DFT results

| formula | case | method | remark | (d_1,2 − d_bulk)/d_bulk for cation planes numbered from the surface (mean over both sides of the slab) [%] | (d_2,3 − d_bulk)/d_bulk for cation planes numbered from the surface (mean over both sides of the slab) [%] |
|---|---|---|---|---|---|
| freestanding (110)-oriented rutile TiO2 (P42/mnm) film 4 cation layers thick | 2×1 slab, coverage of 2 HF per 38 Å² on each face | r2SCAN+rVV10 | not checked against measurements | 0.5 | 0.8 |